| compound | symmetry | functional | shear modulus [GPa] | Young's modulus (Y) [GPa] |
|---|---|---|---|---|
| Sr3GdAl8 | R3m | r2SCAN+rVV10 | 46 | 110 |
| SrRhGe3 | I4mm | r2SCAN meta-GGA | 41 | 106 |